At the HSE06 on r²SCAN geometries level, the recoil ejection of Cl from the surface of amorphous HfO2 initially with 6.7 OH per nm², after 5.0 per nm² of the OH were replaced with Cl (Cl atom 2.01 Å below the topmost atom, with 3 Cl-Hf bonds to the surface, recoil along the outward surface normal, 1.19 nm² cell, 0 K) (remark: not checked against measurements; a learned potential made the glass) shows a frozen-atom removal energy (to take neutral Cl far away with every atom frozen) of 5.50 eV.